| Compound | Symmetry | Method | Result |
|---|---|---|---|
| cubic La3CoSb | Pm-3m | r2SCAN+rVV10 | N(E_F) 0.64 per eV per atom |
| tetragonal Zr4Cu3Zn | P4/mmm | r2SCAN | worst-axis resistivity scaling figure of merit ρ_0 × λ 19.6 ×10⁻¹⁶ Ω m²; current spin polarisation P -42 % |
| ScPdPtAl | F-43m | r2SCAN | real permittivity ε′ at 633 nm -7.2; dielectric loss factor ε″ at 633 nm wavelength 6.2 |
| monoclinic Y4ScIn | P21/m | r2SCAN | μ_0M_s 0.097 T; spin polarization P at the Fermi energy -9 % |
| monoclinic CaLa2IrO6 | P21/c | r2SCAN | avg. Bader vol. (Ca) 10.6 Å^3; avg. Bader vol. (La) 18.3 Å^3; avg. Bader vol. (Ir) 12.1 Å^3; avg. Bader vol. (O) 13.0 Å^3 |
| rhombohedral BaNiRhCu | R3m | r2SCAN | N(E_F) 0.44 per eV per atom |
| monoclinic Na3PmAc2Te6 | C2/m | r2SCAN+rVV10 | effective mass of holes in a direction inclined at 20° to [10−1] 0.49 mₑ; m*_h,b 1.8 mₑ; effective mass of holes in a direction inclined at 22° to [101] 1.9 mₑ |
| orthorhombic KPuO3Cl | Cmcm | r2SCAN+U | potassium 3p occupation number per atom 6.0; occupied K 3p band centre relative to the VBM -11.86 eV; plutonium 6d occupation number per atom 1.6; occupied Pu 6d band centre relative to the VBM -3.55 eV; plutonium 5f occupation number per atom 4.8; occupied Pu 5f band centre relative to the VBM -2.02 eV |